First-principles data

BiSbO3 (Imma, #74) was studied in DFT-PBE, where its mass density equals 6.58 g cm⁻³, its decomposition energy (negative if stable) equals 24 meV/atom and its atomisation energy per atom equals 4.13 eV per atom.
TcLi2O3 (C2/m, #12) was studied in DFT-r2SCAN, where its mass density equals 5.12 g cm⁻³, its decomposition energy (negative if stable) equals 5 meV/atom and its atomisation energy per atom equals 5.00 eV per atom.
Within r2SCAN+rVV10, CsBr3 (I4/mcm, #140) is found to have a mass density of 3.97 g cm⁻³, a decomposition energy (negative if stable) of 25 meV/atom and an atomisation energy per atom of 2.38 eV per atom.
FeNiNa2O4 (I-4, #82) was studied in r2SCAN+U, where its mass density equals 3.56 g cm⁻³ and its decomposition energy (negative if stable) equals 92 meV/atom.
MoPbSrO5 (C2/m, #12) was studied in DFT-r2SCAN, where its mass density equals 5.73 g cm⁻³, its decomposition energy (negative if stable) equals 79 meV/atom and its atomisation energy per atom equals 5.37 eV per atom.
Within DFT-r2SCAN, SnInPt2 (P-6m2, #187) is found to have a mass density of 12.77 g cm⁻³, a decomposition energy (negative if stable) of 1 meV/atom, an atomisation energy per atom of 4.88 eV per atom and a density of states at the Fermi energy of 0.34 per eV per atom.
Within DFT-PBE, ZnRhCe (Pnma, #62) is found to have a mass density of 8.74 g cm⁻³, a decomposition energy (negative if stable) of 6 meV/atom, an atomisation energy per atom of 4.39 eV per atom and a density of states at the Fermi energy of 1.41 per eV per atom.
FeCsI3 (P63/mmc, #194) was studied in r2SCAN+rVV10, where its mass density equals 4.99 g cm⁻³, its decomposition energy (negative if stable) equals 13 meV/atom and its atomisation energy per atom equals 2.94 eV per atom.